Computed values

| Compound | Case | Theory | Remark | Formation energy (against SiH4(g) and H2(g)) [eV] |
|---|---|---|---|---|
| SiH₃ adsorbed on Rh(111) precovered with 1.3 hfac per nm² | 1.57 nm² cell, hfac: hexafluoroacetylacetonate | RPBE//rev-vdW-DF2 | the same calculation in rev-vdW-DF2 missed its lab check on clean surfaces | -1.61 |